DFT results

DFT-r2SCAN gives a C dangling bond (backed by three Si) with added H near the interface of nitrided SiO2 on 4H-SiC(11-20) (0.8 Å into the 4H-SiC from interface 1) (remark: one site in one model; this method missed its lab check) a C-H bond distance, charge state 0 of 1.099 Å, a harmonic-approximation C-H stretch wavenumber ν̃ at q = 0 of 3021 cm^-1, an anharmonic C-H stretch wavenumber, charge state 0 of 2904 cm^-1, a harmonic ν̃(C–D) for defect charge 0 of 2218 cm^-1 and an anharmonic ν(C-D), q = 0 of 2155 cm^-1.